Calculated properties

Formula  Space group  Theory  E_f [eV atom⁻¹]
SrMg9Pd2  I4_1/amd  r2SCAN meta-GGA  -0.29
LaCeSe3  Pnma  r²SCAN+rVV10  -2.30
Tl2MnCl4  P2_1/m  r²SCAN+U+rVV10  -1.33
KGdSeS  R3m  r²SCAN+rVV10  -2.09
NaFe3(CO3)4  R32  r²SCAN+U  -1.65
La3ZrPd12  P4/mmm  r2SCAN meta-GGA  -0.82
Hf2CuSi2  C2/m  r2SCAN meta-GGA  -0.72
Fe2PtGa  P4/mmm  r2SCAN meta-GGA  -0.32